crystal	case	theory	remark	result
one Hf atom on free-standing monolayer 1H-WS2 with two neighbouring S vacancies in the upper face	where it lands from above, in a periodic sheet of 79 atoms	HSE06+rVV10 on r²SCAN+rVV10 geometries	-	energy of the highest occupied state referenced to the atom-side vacuum level -5.61 eV; bottom empty electronic level, measured from the vacuum level on the side where the atom sits -4.02 eV
gas-phase ion-pair formation e⁻ + TaMeCl3 → TaMeCl2⁺ + Cl⁻ + e⁻	-	ωB97M-V//ωB97X-D3(BJ)	not checked against measurements	thermochemical reaction threshold ΔE(0 K) 8.21 eV